DD-PBE0 on HSE06 geometries gives the Te-vacancy pair (Te_P–Va_Ga) in cubic GaP (Q = -1, S = 1/2, point group ~Cs) a total gallium spin population of 0.09 electrons, a total phosphorus spin population of 0.90 electrons and a total tellurium spin population of 0.01 electrons.
HSE06 predicts that the Mn-vacancy pair (Mn_Ga–Va_N) in wurtzite GaN (No. 186) (+3 charge state, spin-2, near-Cs symmetry) has a total gallium spin population of 0.10 electrons, a total manganese spin population of 3.90 electrons and a total nitrogen spin population of 0.00 electrons.
DD-PBE0 on HSE06 geometries gives Ga on Hf's site next to Si on Hf's site in HfZrO4 (Pc) (polar orthorhombic phase, Hf and Zr in alternate (001) planes, charge 0, spin 1/2, about C1 symmetry) (remark: a lower, rearranged state exists) a total gallium spin population of 0.00 electrons, a total hafnium spin population of 0.00 electrons, a total oxygen spin population of 1.02 electrons, a total silicon spin population of -0.01 electrons and a total zirconium spin population of -0.01 electrons.
r2SCAN on HSE06 geometries gives Ga-site K in monoclinic Ga2O3 (charge state -1, total spin 1/2, Ga site with CN = 6 (avg. Ga–O 2.00 Å), point group ≈ C1) (remark: this charge is never the stable one) a total gallium spin population of -0.02 electrons, a total potassium spin population of 0.03 electrons and a total oxygen spin population of 0.99 electrons.